Calculated properties

| crystal | symmetry | functional | remark | incompressibility [GPa] |
|---|---|---|---|---|
| Mn3CoB2 | Fmm2 | MACE-MPA-0 (machine-learned potential) | - | 224 |
| YMg2Si2 | P4/mmm | DFT-PBEsol | - | 74 |
| VTaN2 | Pmm2 | DFT-PBEsol | - | 348 |
| In2Rh3Nb | P4/mmm | SevenNet-0 (machine-learned potential) | doubtful: it relaxed to a cell whose proportions differ from the given one's by over 8% | 152 |
| Na2LiI3Br6 | C2/m | PET-OMat-S (machine-learned potential) | - | 12 |
| RbNaCdO2 | C2/m | B3LYP | - | 37 |
| PtMoZr2 | Fm-3m | DFT-HSE06 | - | 181 |
| In3Ca | Pm-3m | HSEsol | - | 44 |
| BaSrNI | P6_3mc | DFT-PBEsol | - | 43 |
| Ga2In3P5 | R3m | PET-OMat-S (machine-learned potential) | - | 63 |
| CdAl4As4S | R3m | SevenNet-l3i5 (machine-learned potential) | - | 62 |
| AlRbSe2 | R-3m | BEEF-vdW | - | 40 |
| Zr2ScMgC | P4/mmm | PET-OMAD-S (machine-learned potential) | - | 107 |
| Zr3VN4 | Pmm2 | SevenNet-0 (machine-learned potential) | - | 278 |
| Sr3Sc2O6 | I4/mmm | DFT-PBEsol | - | 112 |
| B2Al2NAs3 | C2 | PET-OMat-S (machine-learned potential) | - | 114 |